Calculated properties

GGA-PBE run on monoclinic IrPd₂Ni₅Si₈ [Pm, monoclinic], uniaxial strain ∥ [100]: +0.75% finished: largest Ir–ligand distance in the first coordination shell = 2.904 Å, average strain perpendicular to the loading direction = -0.277 %
GGA-PBEsol run on wadsleyite (Mg2SiO4) [Imma], -1% uniaxial strain along [001] finished: strain energy per atom = 0.706 meV per atom, stress along the uniaxial loading direction (positive for tension) = -2.232 GPa
EAM (force field) run on L12-ordered CoPd₃ finished: bulk modulus = 204 GPa
GGA-PBEsol run on tetragonal La₂MnCoSi₂ [P4̄m2, tetragonal], uniaxial strain ∥ [110]: +3.6% finished: mean density of states in a window of roughly ±0.2 eV centred on EF = 0.879 states/eV per atom, strain energy per atom = 13.63 meV per atom
GGA-PBEsol run on As2Se3, sheet finished: lowest zone-centre optic mode frequency (negative when imaginary) = 23.91 1/cm
GGA-PBE run on GeSi7C8 [P3m1] (remark: doubtful: it includes the strain energy of another functional's geometry) finished: formation energy per atom = -0.18 eV per atom
GGA-PBE run on WMoO₆, 2D form, biaxial strain ε∥ = -0.75% (remark: doubtful) finished: ionization potential (IP) = 8.13 eV
GGA-PBE run on orthorhombic hafnium orthosilicate [Cmmm, orthorhombic], P = 6 GPa finished: hole conductivity effective mass (directional harmonic mean) = 1.678 m_0